DFT results

At the r2SCAN level, an O atom (bonded to 2 In, 1 Ga and 1 Zn; 2.82 Å from the defect) at an O vacancy with one H 2.7 Å away (charge -1; as H on metal; the missing O was bonded to 1 In and 2 Zn; the metals nearest to the vacant site are Zn at 1.2 Å, Zn at 1.8 Å, In at 2.3 Å, Ga at 2.9 Å and Ga at 2.9 Å) in amorphous InGaZnO4 (remark: not checked against measurements; a learned potential made the glass; metals trap two of the electrons, and in HSE06 such forms are almost never as stable as charge +1; without the cell's charged background, about 0.2 eV higher per unit of positive charge; with the core hole its sign may differ) shows an initial-state O 1s core-level binding energy shift relative to the O average in the defect-free film of 0.37 eV and an initial-state O 1s core-level binding energy shift relative to the same atom in the defect-free structure of -0.11 eV.
According to r2SCAN, an O atom (bonded to 3 Ga; to 4 Ga without the defect; 2.87 Å from the defect) at an O vacancy holding one H (charge +1; as H on metal; the missing O was bonded to 3 Ga and 1 Zn; nearest metals Ga at 1.7 Å, Ga at 2.1 Å, Ga at 2.3 Å, Zn at 2.8 Å and Ga at 3.5 Å) in amorphous GaZnO_x (Ga/Zn = 5/1) (remark: not checked against measurements; a learned potential made the glass; without the cell's charged background, about 0.2 eV higher per unit of positive charge; with the core hole its sign may differ) has an initial-state O 1s core-level binding energy shift relative to the O average in the defect-free film of -0.18 eV and an initial-state O 1s core-level binding energy shift relative to the same atom in the defect-free structure of 0.04 eV.
At the r2SCAN level, an O atom (bonded to 3 In; 3.56 Å from the defect) at an O vacancy (charge +2; the missing O was bonded to 4 In; nearest metals In at 2.3 Å, In at 2.7 Å, In at 2.7 Å, In at 2.8 Å and In at 3.4 Å) in amorphous InZnO_x (In/Zn = 5/1) (remark: not checked against measurements; a learned potential made the glass; without the cell's charged background, about 0.2 eV higher per unit of positive charge; with the core hole its sign may differ) shows an initial-state O 1s core-level binding energy shift relative to the O average in the defect-free film of 0.05 eV and an initial-state O 1s core-level binding energy shift relative to the same atom in the defect-free structure of 0.27 eV.
According to r2SCAN, an O atom (bonded to 2 In and 2 Ga; 3.53 Å from the defect) at an O vacancy (charge +2; the missing O was bonded to 1 In and 2 Ga; nearest metals Ga at 1.9 Å, In at 2.2 Å, Ga at 2.3 Å, Ga at 3.2 Å and Ga at 3.3 Å) in amorphous InGaO_x (In/Ga = 1/5) (remark: not checked against measurements; a learned potential made the glass; without the cell's charged background, about 0.2 eV higher per unit of positive charge; with the core hole its sign may differ) has an initial-state O 1s core-level binding energy shift relative to the O average in the defect-free film of 0.06 eV and an initial-state O 1s core-level binding energy shift relative to the same atom in the defect-free structure of -0.37 eV.
At the r2SCAN level, an O atom (bonded to 2 In and 2 Zn; to 2 In and 1 Zn without the defect; 2.96 Å from the defect) at two interstitial H from a split H2 (charge 0; as one H on metal and a hydroxyl; the metals nearest to either H are Zn at 1.6 Å, Zn at 1.7 Å, In at 2.6 Å, Zn at 2.6 Å and In at 2.6 Å) in amorphous InZnO_x (In/Zn = 2/1) (remark: not checked against measurements; a learned potential made the glass; with the core hole its sign may differ) shows an initial-state O 1s core-level binding energy shift relative to the O average in the defect-free film of -0.41 eV and an initial-state O 1s core-level binding energy shift relative to the same atom in the defect-free structure of 0.00 eV.
According to r2SCAN, an O atom (neighbours Ga at 1.78 Å (which has 3 O), Ga at 1.88 Å (5 O), Zn at 1.93 Å (5 O); 2.77 Å from the defect) at an O vacancy holding one H (charge -1; as H on metal; the missing O was bonded to 3 Ga; nearest metals Ga at 1.6 Å, Ga at 1.7 Å, Ga at 2.1 Å, Ga at 3.4 Å and Ga at 3.5 Å) in amorphous In-Ga-Zn oxide (In:Ga:Zn = 1:4:1) (remark: not checked against measurements; a learned potential made the glass; metals trap two of the electrons, and in HSE06 such forms are almost never as stable as charge +1; without the cell's charged background, about 0.2 eV higher per unit of positive charge; with the core hole its sign may differ) has an initial-state O 1s core-level binding energy shift relative to the O average in the defect-free film of -0.96 eV and an initial-state O 1s core-level binding energy shift relative to the same atom in the defect-free structure of -0.46 eV.
At the r2SCAN level, an O atom (bonded to 2 Ga and 1 Zn; 3.56 Å from the defect) at interstitial H (charge -1; as a hydroxyl; nearest metals Ga at 2.4 Å, Zn at 2.4 Å, Zn at 2.5 Å, Ga at 3.0 Å and Ga at 3.4 Å) in amorphous GaZnO_x (Ga/Zn = 2/1) (remark: not checked against measurements; a learned potential made the glass; metals trap two of the electrons; includes a lasting rearrangement of the glass; without the cell's charged background, about 0.2 eV higher per unit of positive charge; with the core hole its sign may differ) shows an initial-state O 1s core-level binding energy shift relative to the O average in the defect-free film of 0.51 eV and an initial-state O 1s core-level binding energy shift relative to the same atom in the defect-free structure of 0.62 eV.